Relaxed structures from a DFT study of the gas-phase oxidative addition Ir(CH2CHCH2)(CO)3 + CH3OH → IrH(CH2CHCH2)(CH3O)(CO)3

They can include metastable forms and fragments. Learned potentials proposed many of the starting structures.

A free molecule (7 C, 9 H, 1 Ir and 4 O atoms, singlet), relaxed in ωB97X-D3(BJ):
21
pbc="F F F"
Ir -0.085 0.82 0.081
C 0.092 -2.03 -2.741
H 1.024 -1.654 -3.179
H -0.604 -2.543 -3.412
C -0.175 -1.876 -1.438
H -1.125 -2.279 -1.057
C 0.679 -1.17 -0.442
H 1.712 -1.099 -0.816
H 0.694 -1.684 0.53
C -0.142 1.059 3.036
H 0.524 1.946 3.026
H -1.184 1.436 3.029
H 0.019 0.527 3.991
O 0.125 0.161 1.989
C 1.735 1.47 0.267
O 2.796 1.822 0.437
C -1.901 0.144 0.25
O -2.946 -0.25 0.425
C -0.254 1.315 -1.747
O -0.353 1.599 -2.843
H -0.632 2.285 0.615

A free molecule (7 C, 9 H, 1 Ir and 4 O atoms, singlet), relaxed in ωB97X-D3(BJ):
21
pbc="F F F"
Ir -0.982 -0.222 -0.366
C 2.927 0.048 -1.293
H 2.823 0.572 -2.251
H 3.811 -0.584 -1.164
C 2.017 0.186 -0.322
H 2.158 -0.351 0.626
C 0.764 0.995 -0.412
H 0.795 1.655 -1.293
H 0.664 1.63 0.48
C -0.979 0.329 2.535
H -0.671 1.381 2.363
H -2.088 0.321 2.595
H -0.591 0.026 3.525
O -0.478 -0.549 1.569
C 0.099 -1.917 -0.714
O 0.687 -2.867 -0.872
C -2.722 -1.116 0.038
O -3.723 -1.549 0.338
C -1.321 0.247 -2.17
O -1.505 0.603 -3.236
H -1.684 1.163 0.023

A free molecule (7 C, 9 H, 1 Ir and 4 O atoms, singlet), relaxed in ωB97X-D3(BJ):
21
pbc="F F F"
Ir -0.057 1.006 -0.334
C 0.773 -0.921 0.015
H 1.835 -0.808 0.277
H 0.233 -1.284 0.902
C 0.63 -1.883 -1.122
H 1.293 -1.723 -1.985
C -0.242 -2.895 -1.18
H -0.302 -3.551 -2.053
H -0.922 -3.108 -0.346
C -0.079 0.983 2.62
H 0.37 1.995 2.696
H -0.683 0.814 3.53
H 0.756 0.253 2.633
O -0.909 0.842 1.5
C 0.846 1.103 -1.996
O 1.447 1.159 -2.963
C -1.767 0.087 -0.948
O -2.718 -0.456 -1.22
C -0.731 2.887 -0.251
O -1.071 3.954 -0.095
H 1.299 1.546 0.321
